{"compound": "adsorbate-free TiN(100) paired with non-crystalline SiO2 bearing 4.1 OH per square nanometre", "system": "initial uptake of trichloro(cyclopentadienyl)hafnium with no inhibitor, under 10 Pa of precursor", "method": "transition-state theory on r2SCAN+rVV10 (no better than guessing on published processes)", "remark": "this method missed its lab check on sticking probabilities; first steps on ideal surfaces, not a film's selectivity; one patch of a glass that a learned potential made; the slab has a lower form; this approach missed its lab check on selectivity; uptake on SiO2 may be too low; uptake on TiN(100) may be too high", "decimal log of the ratio of uptake rates on TiN(100) and on SiO2 at 150 °C": 1.2, "decimal log of the ratio of uptake rates on TiN(100) and on SiO2 at 250 °C": 2.2, "decimal log of the ratio of uptake rates on TiN(100) and on SiO2 at 350 °C": 2.8}